La3Pt4Zn7 in C2/m was studied in r2SCAN, where its plasma frequency ω_p equals 3.46 eV, its square root of the mean-square Fermi velocity equals 4.16 ×10⁵ m/s, its ρ_0λ product equals 18.5 ×10⁻¹⁶ Ω m², its lowest plasma frequency ω_p equals 2.66 eV, its largest principal value of ω_p equals 4.45 eV and its ρλ along the most favorable axis equals 12.0 ×10⁻¹⁶ Ω m².
Eu2OCl3 in No. 12 was studied in r2SCAN, where its plasma frequency ω_p equals 0.24 eV, its square root of the mean-square Fermi velocity equals 0.16 ×10⁵ m/s, its ρ_0λ product equals 162 ×10⁻¹⁶ Ω m², its lowest plasma frequency ω_p equals 0.11 eV, its largest principal value of ω_p equals 0.37 eV and its ρλ along the most favorable axis equals 77.6 ×10⁻¹⁶ Ω m².